DFT results

formula	symmetry	method	longitudinal wave velocity of the polycrystalline aggregate [km/s]	v_t (polycrystal) [km/s]	θ_D from elastic constants [K]
FePd3Ni4	I4/mmm	r2SCAN	5.520	2.886	414.3
Fe2B3	Cmcm	r2SCAN	7.389	4.361	725.6
AgMnF3	Pm-3m	PET-OMat-S (machine-learned potential)	4.404	1.921	263.0
LaEuAg2Cu2Ge4	C222	r2SCAN	4.368	2.451	302.0